Relaxed structures from a DFT study of interstitial H in amorphous In-Al-Zn oxide (In:Al:Zn = 3:1:2)

They can include metastable forms and reference structures, such as a clean host or a free molecule. Learned potentials proposed many of the starting structures, and made any amorphous part.

A periodic cell (Al11HIn33O88Zn22, charge +1), relaxed in HSE06:
155
Lattice="12.4592 0 0 0 12.4592 0 0 0 12.4592" pbc="T T T"
In 5.894 10.681 0.004
O 7.683 12.129 0.042
Al 2.524 9.645 0.105
O 4.928 0.093 0.224
Zn 11.928 9.645 0.177
Zn 8.867 10.466 0.176
O 11.018 5.247 0.379
Zn 10.31 7.036 0.357
In 4.689 3.861 0.476
Zn 11.807 12.341 0.459
Al 0.258 4.902 0.612
O 2.251 11.22 0.834
Zn 8.737 1.04 1.027
O 5.88 2.207 1.005
O 0.294 3.172 1.012
O 8.555 3.892 1.358
O 11.309 8.311 1.389
H 1.537 0.018 1.601
O 0.976 6.044 1.644
O 2.487 8.796 1.612
O 10.539 0.739 1.724
In 2.901 6.764 1.781
O 8.854 6.855 1.775
Al 5.712 0.627 1.906
Zn 2.056 2.906 1.868
O 3.289 4.361 1.864
O 5.878 5.141 1.923
O 12.156 10.908 1.856
O 1.445 0.881 2.054
O 9.032 10.187 2.142
O 5.877 11.23 2.178
Zn 7.038 3.193 2.277
In 9.914 4.98 2.519
Zn 0.041 7.35 2.59
O 7.484 1.065 2.655
In 11.986 1.923 2.842
In 1.445 10.19 2.76
In 7.111 6.491 2.927
O 6.15 8.283 3.049
In 9.838 8.391 2.976
O 4.404 0.878 3.116
In 10.492 11.47 3.184
In 7.21 10.068 3.339
In 4.615 4.903 3.597
O 10.921 6.608 3.629
O 10.957 3.53 3.651
O 3.639 6.855 3.687
Zn 4.516 11.377 3.666
O 1.386 2.57 3.763
O 0.918 8.494 3.84
Zn 2.471 0.823 3.858
O 6.209 3.272 3.957
O 8.501 5.286 4.094
O 2.587 11.227 4.147
O 11.684 0.375 4.297
Al 7.842 0.736 4.373
O 10.714 9.758 4.439
O 8.519 11.541 4.43
O 1.397 5.396 4.471
O 8.429 8.356 4.649
O 3.645 3.709 4.913
Al 1.914 3.809 4.864
Zn 12.083 5.714 4.93
O 5.903 5.952 4.88
In 5.049 8.062 4.889
O 5.576 10.208 4.86
Zn 2.057 7.221 4.982
In 4.93 2.047 5.081
O 6.302 0.493 5.158
Zn 12.152 8.83 5.337
O 8.711 2.025 5.362
In 7.567 3.884 5.396
Zn 10.665 3.21 5.547
O 3.315 0.89 5.718
In 9.22 6.63 5.713
O 3.112 8.672 5.958
In 9.201 9.966 6.036
O 10.764 5.127 6.228
O 0.336 7.238 6.235
O 0.416 10.386 6.27
In 2.537 10.769 6.265
In 11.927 12.386 6.299
O 1.458 3.408 6.502
In 6.017 11.468 6.539
O 5.958 3.255 6.68
O 7.916 5.417 6.809
O 5.421 7.521 6.936
O 10.042 11.744 6.865
O 11.161 2.004 7.033
In 5.44 5.376 6.969
O 10.007 8.189 7.001
O 3.317 5.804 7.295
In 9.174 1.172 7.406
In 2.403 1.707 7.36
O 7.387 10.072 7.375
O 1.292 12.442 7.411
O 4.204 11.162 7.477
Al 2.242 4.488 7.736
O 7.209 0.42 7.813
In 11.954 6.272 7.818
In 3.441 7.843 7.899
Zn 0.157 9.759 8.042
Zn 6.58 8.383 8.192
O 3.35 3.241 8.343
Zn 6.523 2.397 8.359
Zn 12.1 3.079 8.455
O 0.711 4.797 8.55
O 8.531 2.903 8.618
In 8.344 5.127 8.828
O 2.101 9.464 8.764
O 6.195 4.97 8.924
O 10.363 5.906 9.1
O 12.159 8.141 9.106
In 7.754 11.337 9.132
O 7.913 7.391 9.169
In 9.926 8.106 9.17
O 1.103 2.003 9.286
O 4.84 8.678 9.281
O 11.977 11.104 9.313
In 4.186 10.663 9.53
O 9.527 0.272 9.62
O 9.328 10.084 9.56
In 1.015 12.41 9.612
O 2.283 7.01 9.795
O 5.515 1.939 9.918
Al 1.254 8.424 9.963
Zn 3.809 2.786 10.135
Al 10.453 11.293 10.111
Zn 9.553 2.14 10.215
O 2.947 12.149 10.212
O 6.069 11.37 10.312
O 11.246 3.142 10.351
Al 5.644 5.182 10.536
O 3.94 4.734 10.804
Zn 10.631 4.944 10.834
O 8.656 5.077 11.022
Al 2.531 5.799 11.049
Zn 4.5 7.934 11.129
In 0.724 2.694 11.296
O 5.94 6.717 11.285
In 7.777 7.528 11.299
O 9.788 7.93 11.278
In 6.461 1.099 11.475
O 1.131 4.841 11.532
O 1.114 9.194 11.549
O 0.599 0.606 11.662
O 6.328 4.07 11.693
O 4.072 9.746 11.724
O 8.371 2.189 11.77
O 2.933 2.423 11.947
O 10.65 11.013 11.866
Al 8.015 3.892 12.145
In 2.91 0.353 12.19
O 3.242 6.861 12.243
O 7.354 9.278 12.289

A periodic cell (Al11HIn33O88Zn22, charge +1), relaxed in r2SCAN:
155
Lattice="12.4592 0 0 0 12.4592 0 0 0 12.4592" pbc="T T T"
In 5.841 10.651 0.043
In 2.724 0.424 0.076
O 3.471 6.298 0.053
Al 2.552 9.607 0.105
Zn 8.857 10.381 0.102
O 5.011 0.234 0.215
Zn 11.929 9.665 0.166
Zn 10.263 7.038 0.313
O 10.921 5.228 0.357
In 4.637 4.485 0.495
Zn 11.795 12.341 0.481
Al 0.161 4.885 0.613
Zn 8.719 0.999 0.947
O 0.223 3.17 0.993
O 2.567 11.073 1.02
O 8.493 3.844 1.293
O 11.29 8.299 1.334
O 5.346 2.505 1.392
O 2.244 8.594 1.479
O 10.495 0.744 1.709
O 0.805 5.965 1.753
O 8.852 6.838 1.761
O 12.146 10.903 1.822
Al 5.682 0.626 1.898
O 1.628 1.024 1.885
Zn 2.056 2.925 1.858
O 5.906 5.275 2.006
In 2.733 6.656 1.952
H 4.697 2.531 2.115
O 3.267 4.361 2.072
O 9.017 10.184 2.084
O 5.835 11.235 2.162
Zn 6.975 3.35 2.281
O 7.391 1.125 2.538
In 9.896 4.954 2.459
Zn 0.01 7.437 2.593
In 1.476 10.23 2.692
In 12.062 1.91 2.772
In 9.83 8.409 2.931
In 7.15 6.609 3.033
O 6.09 8.362 3.013
O 4.412 0.861 3.154
In 10.483 11.49 3.156
In 7.211 10.107 3.313
O 10.982 3.532 3.589
Zn 2.425 0.812 3.732
In 4.619 4.946 3.706
O 10.881 6.648 3.7
Zn 4.478 11.364 3.658
O 3.626 6.905 3.786
O 0.928 8.54 3.838
O 1.351 2.554 3.868
O 6.177 3.301 3.972
O 8.517 5.245 4.054
O 2.576 11.239 4.136
O 11.735 0.362 4.253
Al 7.826 0.78 4.276
O 8.523 11.595 4.336
O 10.69 9.763 4.418
O 1.453 5.415 4.488
O 8.393 8.314 4.59
Al 1.908 3.81 4.923
Zn 12.124 5.695 4.87
O 5.955 6.019 4.891
In 5.043 8.143 4.892
O 5.587 10.267 4.868
Zn 2.047 7.283 5.034
O 6.332 0.536 5.141
In 4.902 2.044 5.114
O 3.649 3.747 5.053
O 8.746 2.021 5.276
Zn 12.134 8.841 5.324
In 7.613 3.866 5.383
Zn 10.744 3.181 5.475
In 9.33 6.608 5.64
O 3.285 0.847 5.696
O 3.127 8.757 5.953
In 9.203 9.954 6.012
O 10.855 5.088 6.22
O 0.371 7.265 6.234
O 0.402 10.383 6.259
In 2.542 10.868 6.258
In 11.945 12.382 6.281
In 6.01 11.525 6.547
O 5.989 3.261 6.644
O 1.433 3.454 6.578
O 7.978 5.437 6.757
O 10.031 11.748 6.823
In 5.473 5.395 6.947
O 5.447 7.547 6.92
O 11.192 2.001 6.989
O 10.054 8.187 6.964
In 9.176 1.181 7.344
O 7.404 10.07 7.318
In 2.397 1.693 7.355
O 3.357 5.845 7.416
O 1.32 12.398 7.437
O 4.209 11.22 7.525
O 7.213 0.426 7.818
Al 2.319 4.474 7.81
In 12.028 6.231 7.809
In 3.503 7.923 7.869
Zn 0.173 9.72 8.015
Zn 6.622 8.402 8.162
Zn 6.516 2.47 8.336
O 3.418 3.18 8.329
Zn 12.152 3.077 8.416
O 8.559 2.89 8.572
O 0.813 4.831 8.667
O 6.272 4.84 8.846
In 8.406 5.112 8.765
O 2.139 9.452 8.764
O 10.409 5.891 9.092
O 7.927 7.36 9.113
In 9.959 8.077 9.147
O 12.231 8.098 9.122
In 7.804 11.299 9.075
O 4.915 8.732 9.248
O 1.101 1.964 9.26
O 12.012 11.07 9.29
O 9.381 10.06 9.502
O 9.539 0.248 9.604
In 4.161 10.681 9.573
In 1.082 12.356 9.667
O 5.497 1.942 9.843
Al 1.288 8.476 10.009
Al 10.491 11.278 10.095
Zn 9.56 2.112 10.178
Zn 3.742 2.658 10.179
O 2.472 7.175 10.156
O 11.229 3.137 10.304
O 6.099 11.356 10.293
Al 5.617 5.028 10.411
O 2.943 12.069 10.473
O 3.89 4.685 10.582
Zn 10.606 4.923 10.821
O 8.607 5.043 10.974
Zn 4.426 7.809 11.006
Al 2.534 5.697 11.11
In 6.483 0.887 11.23
O 5.87 6.596 11.15
In 7.704 7.474 11.243
In 0.691 2.67 11.284
O 9.724 7.935 11.252
O 1.05 4.881 11.548
O 1.109 9.345 11.527
O 0.517 0.564 11.648
O 8.283 2.133 11.695
O 6.236 3.999 11.718
O 4.108 9.568 11.741
O 10.631 10.987 11.85
O 2.781 2.432 11.869
Al 7.956 3.843 12.078
O 7.304 9.226 12.259
O 7.704 12.056 12.452

A periodic cell (Al11HIn33O88Zn22, charge +1), relaxed in HSE06:
155
Lattice="12.4592 0 0 0 12.4592 0 0 0 12.4592" pbc="T T T"
In 5.827 10.664 0.045
O 7.681 12.073 0.023
In 2.7 0.419 0.06
O 3.491 6.281 0.075
Al 2.557 9.607 0.091
Zn 8.845 10.416 0.139
O 5.002 0.229 0.215
Zn 11.931 9.653 0.174
Zn 10.213 7.036 0.337
O 10.93 5.242 0.355
In 4.685 4.528 0.526
Zn 11.796 12.326 0.485
Al 0.165 4.889 0.601
Zn 8.72 1.015 0.966
O 0.223 3.178 0.988
O 2.54 11.077 0.992
O 8.501 3.843 1.297
O 11.26 8.3 1.337
O 5.366 2.503 1.377
O 2.287 8.606 1.479
O 10.503 0.731 1.718
O 0.835 5.974 1.72
Zn 2.051 2.942 1.843
O 8.851 6.829 1.809
O 12.153 10.893 1.833
Al 5.686 0.622 1.894
O 1.623 1.032 1.876
O 5.93 5.284 2.044
In 2.745 6.666 1.953
H 4.702 2.52 2.082
O 3.301 4.352 2.07
O 9.016 10.173 2.116
O 5.835 11.233 2.163
Zn 6.981 3.339 2.29
O 7.387 1.126 2.549
In 9.894 4.948 2.477
Zn 0.001 7.424 2.563
In 1.491 10.227 2.676
In 12.066 1.908 2.772
In 9.832 8.4 2.957
O 4.418 0.87 3.145
In 7.168 6.601 3.079
O 6.136 8.359 3.063
In 10.488 11.486 3.165
In 7.211 10.125 3.319
O 10.966 3.507 3.578
Zn 2.43 0.823 3.716
In 4.627 4.946 3.713
O 10.899 6.636 3.675
Zn 4.488 11.386 3.674
O 3.648 6.906 3.774
O 0.93 8.537 3.805
O 1.351 2.568 3.851
O 6.182 3.296 3.985
O 8.529 5.235 4.081
O 2.575 11.239 4.127
O 11.736 0.356 4.255
Al 7.806 0.781 4.286
O 8.513 11.601 4.335
O 10.687 9.768 4.426
O 1.462 5.426 4.479
O 8.431 8.289 4.626
Al 1.915 3.821 4.903
Zn 12.138 5.736 4.881
O 5.952 5.999 4.914
In 5.045 8.145 4.893
O 5.589 10.269 4.871
O 3.652 3.747 5.039
Zn 2.052 7.294 5.013
O 6.311 0.53 5.146
In 4.9 2.05 5.114
O 8.714 2.021 5.287
Zn 12.165 8.863 5.302
In 7.596 3.868 5.397
Zn 10.756 3.198 5.473
O 3.28 0.869 5.691
In 9.332 6.595 5.671
O 3.131 8.766 5.941
In 9.217 9.938 6.026
O 10.866 5.102 6.214
O 0.364 7.273 6.23
In 2.54 10.88 6.243
O 0.414 10.386 6.273
In 11.939 12.376 6.275
In 6.014 11.518 6.547
O 1.435 3.467 6.553
O 5.974 3.269 6.654
O 7.995 5.415 6.771
O 10.032 11.747 6.814
O 5.434 7.542 6.909
O 11.18 1.995 6.978
In 5.458 5.392 6.962
O 10.049 8.18 6.985
In 9.172 1.178 7.319
In 2.368 1.711 7.33
O 7.412 10.08 7.314
O 3.354 5.85 7.432
O 1.312 12.413 7.419
O 4.206 11.216 7.508
O 7.224 0.412 7.805
Al 2.305 4.479 7.802
In 12.021 6.247 7.806
In 3.501 7.933 7.847
Zn 0.189 9.717 8.036
Zn 6.617 8.408 8.134
Zn 6.525 2.454 8.335
O 3.383 3.176 8.328
Zn 12.131 3.074 8.425
O 8.56 2.869 8.556
O 0.79 4.832 8.634
In 8.403 5.097 8.773
O 2.133 9.404 8.76
O 6.271 4.861 8.852
O 10.4 5.892 9.073
O 7.915 7.374 9.101
O 12.229 8.083 9.135
In 7.822 11.305 9.069
In 9.95 8.062 9.153
O 4.901 8.753 9.224
O 1.079 1.959 9.251
O 12.013 11.075 9.297
O 9.38 10.048 9.508
O 9.531 0.228 9.62
In 4.176 10.697 9.559
In 1.07 12.37 9.659
O 5.518 1.957 9.864
Al 1.289 8.447 10.018
Al 10.49 11.264 10.102
Zn 9.542 2.104 10.175
Zn 3.754 2.672 10.175
O 2.481 7.162 10.196
O 11.224 3.125 10.309
O 6.112 11.37 10.28
Al 5.628 5.045 10.42
O 2.919 12.034 10.458
O 3.908 4.683 10.598
Zn 10.613 4.922 10.815
O 8.628 4.975 10.938
Zn 4.399 7.817 10.971
Al 2.553 5.68 11.139
O 5.864 6.623 11.14
In 6.476 0.885 11.245
In 7.659 7.552 11.2
O 9.683 7.875 11.241
In 0.68 2.661 11.279
O 1.06 4.867 11.54
O 1.11 9.316 11.533
O 0.502 0.562 11.638
O 8.269 2.123 11.705
O 6.253 4.04 11.738
O 4.117 9.575 11.738
O 2.753 2.398 11.835
O 10.626 10.971 11.855
Al 7.968 3.835 12.081
O 7.294 9.261 12.26

A periodic cell (Al11HIn33O88Zn22, charge +1), relaxed in r2SCAN:
155
Lattice="12.4592 0 0 0 12.4592 0 0 0 12.4592" pbc="T T T"
O 7.666 12.07 0.009
Zn 12.205 9.866 0.108
Zn 10.929 7.207 0.171
Zn 8.93 10.417 0.161
O 4.785 12.406 0.32
In 4.514 3.5 0.368
O 11.166 5.341 0.468
O 1.733 10.634 0.475
Zn 11.825 12.435 0.621
Al 0.436 4.951 0.738
Zn 8.724 0.95 0.967
O 5.951 2.036 0.958
O 0.366 3.211 1.122
O 8.45 3.908 1.401
O 11.509 8.515 1.386
O 8.677 6.959 1.544
O 1.273 6.184 1.597
O 3.012 8.812 1.723
O 1.874 0.702 1.845
O 10.474 0.869 1.768
In 3.355 6.674 1.755
Al 5.619 0.49 1.943
O 3.33 4.16 1.895
O 5.398 5.839 1.918
Zn 2.148 2.636 1.974
O 12.064 11.113 2.065
O 9.009 10.274 2.163
O 5.826 11.104 2.224
Zn 7.129 2.89 2.299
In 9.826 5.114 2.381
Zn 0.205 7.373 2.56
Zn 4.35 9.848 2.63
In 1.426 10.297 2.591
O 7.494 0.938 2.73
In 9.874 8.432 2.813
In 11.884 2.064 2.895
In 7.014 6.726 2.949
O 4.487 1.141 3.09
O 5.783 8.529 3.156
In 10.425 11.543 3.297
O 10.956 6.666 3.388
In 7.257 10.108 3.452
Zn 2.736 0.494 3.599
In 4.584 4.855 3.636
O 10.904 3.723 3.683
O 1.303 2.375 3.79
O 6.185 3.362 3.845
O 0.966 8.628 3.759
O 3.507 6.785 3.872
O 2.99 10.917 3.867
O 8.444 5.39 4.016
O 8.245 8.224 4.281
O 11.457 0.568 4.388
O 1.257 5.261 4.438
Al 7.85 0.754 4.479
O 10.588 9.74 4.515
H 5.038 10.804 4.63
O 8.494 11.54 4.584
Zn 11.915 5.588 4.734
Al 1.821 3.682 4.824
O 3.572 3.618 4.92
O 5.9 5.955 4.9
In 4.896 2.004 4.989
Zn 1.927 7.149 4.962
In 4.92 7.943 5.053
O 5.671 10.261 5.132
Zn 12.195 8.961 5.245
O 6.332 0.565 5.304
In 7.517 3.971 5.338
O 8.706 2.103 5.389
O 3.242 0.65 5.61
Zn 10.553 3.25 5.565
In 9.072 6.699 5.664
O 3.108 8.704 6.018
O 0.25 7.286 6.061
In 2.682 10.853 6.068
O 10.642 5.223 6.161
In 9.236 10.111 6.203
O 0.526 10.53 6.164
In 11.962 0.097 6.327
O 1.432 3.326 6.497
O 5.949 3.257 6.65
O 7.842 5.449 6.834
In 6.028 11.637 6.789
In 5.428 5.336 7.045
O 5.466 7.486 7.049
O 9.776 8.212 6.979
O 10.105 11.856 6.971
O 11.137 2.129 7.095
O 3.302 5.797 7.205
In 2.494 1.674 7.27
O 1.225 0.101 7.525
In 9.186 1.274 7.525
O 7.4 10.134 7.485
O 4.147 11.292 7.561
Al 2.221 4.48 7.671
In 11.884 6.298 7.673
In 3.436 7.83 7.941
O 7.247 0.504 7.989
Zn 0.295 9.923 7.979
O 3.397 3.252 8.267
Zn 6.637 8.384 8.313
Zn 6.494 2.566 8.443
O 0.678 4.853 8.445
Zn 12.139 3.135 8.512
O 8.524 2.984 8.723
O 2.102 9.457 8.829
In 8.335 5.207 8.879
O 12.108 8.19 8.878
O 6.183 4.887 9.019
O 10.38 5.913 9.118
In 9.896 8.118 9.201
O 7.918 7.367 9.332
O 4.871 8.746 9.261
In 7.805 11.37 9.278
O 1.187 2.148 9.391
O 12.073 11.082 9.399
O 2.236 6.918 9.628
O 9.405 10.127 9.594
In 4.042 10.676 9.592
In 1.005 0.083 9.677
O 9.609 0.317 9.698
Al 1.156 8.3 9.834
O 5.448 2.025 9.957
Zn 3.628 2.68 10.078
Al 10.541 11.325 10.172
Zn 9.592 2.181 10.302
O 6.02 11.431 10.328
O 11.262 3.199 10.422
O 2.895 12.184 10.373
Al 5.617 5.161 10.641
O 3.898 4.789 10.879
Zn 10.648 4.988 10.882
Al 2.529 5.904 11.036
Zn 4.772 8.006 11.07
O 8.666 5.095 11.153
O 9.909 7.939 11.305
In 0.743 2.746 11.404
O 6.031 6.692 11.356
In 6.356 1.022 11.456
O 1.002 8.672 11.523
O 1.179 4.902 11.588
O 0.487 0.659 11.713
In 7.97 7.292 11.711
O 4.068 9.716 11.693
O 8.333 2.16 11.785
O 6.262 4.074 11.845
O 2.942 2.316 11.905
O 10.703 11.048 11.935
O 3.163 7.189 12.129
Al 7.957 3.847 12.182
O 7.407 9.238 12.283
Al 2.552 9.062 12.444
In 5.921 10.636 12.401
In 2.654 0.113 12.455

A periodic cell (Al11HIn33O88Zn22, charge +1), relaxed in HSE06:
155
Lattice="12.4592 0 0 0 12.4592 0 0 0 12.4592" pbc="T T T"
O 7.662 12.074 0.024
Zn 12.169 9.764 0.083
Zn 8.916 10.414 0.214
In 4.496 3.439 0.325
O 4.794 12.382 0.307
Zn 10.53 7.176 0.38
O 11.122 5.345 0.5
O 1.753 10.632 0.501
Zn 11.841 12.375 0.634
Al 0.394 4.987 0.723
O 5.951 2.013 0.945
Zn 8.737 0.962 0.971
O 0.348 3.242 1.118
O 8.425 3.96 1.411
O 11.453 8.492 1.395
O 1.288 6.164 1.599
In 3.366 6.653 1.737
O 8.787 6.983 1.661
O 3.048 8.791 1.708
O 1.914 0.734 1.833
O 10.496 0.855 1.773
Al 5.654 0.454 1.918
O 3.384 4.163 1.865
Zn 2.125 2.681 1.967
O 5.435 5.891 1.952
O 12.08 11.095 2.101
O 9.025 10.265 2.21
O 5.858 11.069 2.198
Zn 7.118 2.885 2.278
In 9.83 5.093 2.451
Zn 0.189 7.364 2.51
Zn 4.384 9.813 2.637
In 1.435 10.261 2.576
O 7.515 0.942 2.729
In 11.864 2.069 2.907
In 9.915 8.456 2.934
In 7.059 6.74 2.952
O 4.545 1.081 3.091
O 5.833 8.525 3.215
In 10.443 11.553 3.31
O 10.981 6.664 3.424
Zn 2.781 0.455 3.547
In 7.273 10.124 3.476
In 4.611 4.852 3.616
O 10.867 3.693 3.698
O 0.961 8.608 3.738
O 1.271 2.419 3.76
O 6.195 3.357 3.837
O 3.53 6.773 3.849
O 2.995 10.882 3.835
O 8.437 5.411 4.056
O 11.462 0.569 4.401
O 8.275 8.258 4.36
Al 7.855 0.77 4.482
O 1.271 5.284 4.452
O 10.63 9.78 4.562
H 5.094 10.911 4.592
O 8.504 11.558 4.591
Al 1.825 3.701 4.795
Zn 11.951 5.677 4.795
O 3.574 3.591 4.858
O 5.891 5.913 4.93
Zn 1.94 7.155 4.926
In 4.906 1.999 4.953
In 4.932 7.891 5.043
O 5.67 10.329 5.109
O 6.346 0.592 5.323
In 7.496 3.975 5.339
Zn 12.258 8.997 5.268
O 8.694 2.12 5.401
O 3.239 0.613 5.565
Zn 10.564 3.289 5.595
In 9.072 6.7 5.71
O 3.138 8.675 6.001
In 2.745 10.808 6.009
O 0.269 7.301 6.085
O 10.659 5.255 6.184
In 9.241 10.123 6.209
O 0.601 10.563 6.189
In 11.942 0.117 6.338
O 1.443 3.329 6.462
O 5.938 3.257 6.643
O 7.857 5.427 6.843
In 6.034 11.655 6.788
O 5.459 7.469 7.035
O 9.781 8.234 6.985
O 10.097 11.871 6.977
O 11.115 2.148 7.118
In 5.431 5.322 7.053
In 2.484 1.658 7.172
O 3.325 5.763 7.244
In 9.171 1.29 7.508
O 7.404 10.158 7.473
O 4.148 11.296 7.537
O 1.144 0.204 7.566
Al 2.23 4.444 7.665
In 11.914 6.303 7.696
In 3.436 7.81 7.926
O 7.254 0.501 7.99
Zn 0.345 9.971 8.014
O 3.377 3.176 8.232
Zn 6.62 8.422 8.255
O 0.691 4.843 8.422
Zn 6.473 2.571 8.453
Zn 12.132 3.136 8.562
O 8.515 2.967 8.724
O 2.125 9.438 8.82
In 8.35 5.172 8.868
O 12.129 8.196 8.884
O 6.193 4.855 9.011
O 10.377 5.919 9.101
O 7.919 7.384 9.246
In 9.928 8.119 9.176
O 4.857 8.766 9.22
In 7.829 11.379 9.267
O 12.08 11.113 9.419
O 1.182 2.194 9.476
O 2.251 6.916 9.63
O 9.412 10.116 9.588
In 4.038 10.688 9.571
In 0.991 0.134 9.702
O 9.592 0.297 9.735
Al 1.177 8.298 9.833
O 5.442 2.031 9.992
Zn 3.572 2.606 10.053
Al 10.54 11.312 10.188
Zn 9.572 2.177 10.313
O 6.04 11.425 10.308
O 11.229 3.218 10.448
O 2.877 12.169 10.369
Al 5.587 5.12 10.619
O 3.869 4.758 10.853
Zn 10.629 5.026 10.906
Al 2.511 5.881 11.032
Zn 4.678 7.979 11.005
O 8.627 5.099 11.116
O 5.973 6.686 11.263
O 9.859 7.862 11.266
In 7.872 7.371 11.443
In 6.369 1.014 11.46
In 0.698 2.749 11.453
O 1.039 8.702 11.508
O 1.143 4.913 11.58
O 0.48 0.657 11.736
O 4.072 9.71 11.67
O 8.321 2.185 11.809
O 2.929 2.292 11.908
O 6.238 4.095 11.869
O 10.702 11.003 11.945
O 3.153 7.165 12.122
Al 7.939 3.878 12.191
O 7.401 9.232 12.265
Al 2.567 9.075 12.445
In 5.919 10.627 12.366
In 2.658 0.107 12.456

A periodic cell (Al11HIn33O88Zn22, charge -1), relaxed in r2SCAN:
155
Lattice="12.4592 0 0 0 12.4592 0 0 0 12.4592" pbc="T T T"
In 5.862 10.562 0.049
In 2.639 0.091 0.055
Zn 12.182 9.788 0.122
O 7.692 12.05 0.084
In 4.446 3.409 0.181
Zn 8.928 10.383 0.213
Zn 10.665 7.173 0.339
O 4.794 12.38 0.315
O 1.732 10.665 0.423
O 11.142 5.318 0.478
Zn 11.936 12.359 0.637
Al 0.416 4.952 0.71
Zn 8.786 0.916 1.004
O 5.913 2.029 0.969
O 0.345 3.215 1.105
O 8.315 4.104 1.426
O 11.547 8.448 1.42
O 1.329 6.093 1.61
O 8.869 6.996 1.572
O 10.542 0.814 1.747
O 2.917 8.794 1.675
O 1.806 0.794 1.835
O 3.387 4.04 1.822
O 5.352 5.739 1.833
In 3.383 6.771 1.754
Al 5.702 0.47 1.896
Zn 2.098 2.697 1.978
O 12.139 11.044 2.072
O 9.062 10.203 2.19
O 5.952 11.111 2.213
Zn 7.117 2.905 2.267
In 9.868 5.084 2.435
In 7.072 6.547 2.615
Zn 0.267 7.298 2.558
In 1.514 10.132 2.572
O 7.552 0.985 2.701
In 11.878 2.031 2.882
In 9.99 8.449 2.956
O 4.505 0.742 3.169
O 6.118 8.258 3.166
In 10.485 11.526 3.286
O 11.002 6.62 3.426
In 7.277 10.004 3.462
O 10.822 3.634 3.645
In 4.555 4.789 3.578
Zn 2.474 0.65 3.703
Zn 4.556 11.2 3.662
O 6.137 3.24 3.821
O 1.051 8.493 3.784
O 1.261 2.331 3.854
O 3.573 6.747 3.851
O 8.356 5.461 3.979
O 2.643 11.122 3.994
O 11.47 0.565 4.397
Al 7.89 0.75 4.453
O 1.265 5.135 4.484
O 10.784 9.785 4.508
O 8.569 11.555 4.527
O 8.488 8.463 4.624
O 3.574 3.491 4.81
Zn 11.973 5.63 4.809
Al 1.845 3.583 4.928
O 5.631 10.171 4.946
In 4.894 1.901 5.023
In 4.974 7.979 4.955
O 5.762 5.662 5.081
Zn 2.04 6.992 5.087
O 6.366 0.482 5.25
In 7.326 4.056 5.346
Zn 12.356 8.948 5.257
O 8.646 2.13 5.399
Zn 10.423 3.245 5.542
O 3.232 0.666 5.635
In 9.048 6.687 5.686
O 3.131 8.83 5.944
O 0.235 7.226 6.047
O 10.599 5.193 6.108
In 9.291 10.001 6.105
In 2.608 10.946 6.173
In 11.959 0.091 6.347
O 0.486 10.505 6.263
O 1.655 3.281 6.644
In 6.036 11.437 6.618
O 5.859 3.167 6.706
O 7.89 5.419 6.843
O 2.919 6.079 6.819
O 5.375 7.417 7.001
O 9.923 8.13 7.048
O 10.089 11.793 6.963
O 11.088 2.121 7.072
In 5.131 5.239 7.109
O 7.426 10.027 7.443
O 1.25 0.141 7.496
In 9.159 1.22 7.497
In 2.796 1.649 7.496
Al 2.046 4.743 7.608
In 11.71 6.386 7.641
O 4.213 11.198 7.566
In 3.39 7.939 7.833
O 7.215 0.408 7.903
Zn 0.217 9.923 8.051
Zn 6.583 8.305 8.223
Zn 6.479 2.369 8.387
O 3.535 4.169 8.395
O 0.484 4.903 8.356
Zn 12.096 3.129 8.474
O 8.468 2.919 8.738
O 2.088 9.457 8.846
In 8.286 5.157 8.865
O 12.099 8.19 8.923
O 6.15 5.007 9.023
O 10.298 5.92 9.137
In 9.886 8.142 9.218
O 4.857 8.697 9.231
In 7.764 11.304 9.203
O 7.888 7.399 9.308
O 1.119 2.195 9.378
H 3.7 4.276 9.356
O 12.032 11.115 9.438
In 0.986 0.112 9.625
O 2.228 6.864 9.585
O 9.373 10.125 9.648
In 4.099 10.654 9.598
O 9.552 0.307 9.723
Al 1.168 8.262 9.831
Zn 3.671 1.612 9.924
O 5.545 1.982 10.026
Al 10.5 11.336 10.222
Zn 9.579 2.174 10.305
O 11.228 3.209 10.433
O 6.05 11.385 10.374
O 2.917 12.194 10.364
Al 5.633 5.188 10.668
O 3.916 4.841 10.921
Zn 10.629 4.999 10.878
Al 2.52 5.912 11.041
Zn 4.716 7.97 11.023
O 8.636 5.117 11.139
O 9.904 7.946 11.312
In 0.755 2.74 11.376
O 6.011 6.705 11.434
In 6.476 0.961 11.494
In 7.933 7.369 11.525
O 1.009 8.665 11.507
O 1.17 4.898 11.566
O 0.487 0.646 11.676
O 4.058 9.709 11.65
O 2.952 2.185 11.762
O 6.264 4.043 11.811
O 8.397 2.191 11.88
O 10.695 11.017 11.97
O 3.161 7.2 12.094
Al 7.947 3.881 12.188
O 7.395 9.223 12.319
Al 2.542 9.079 12.43
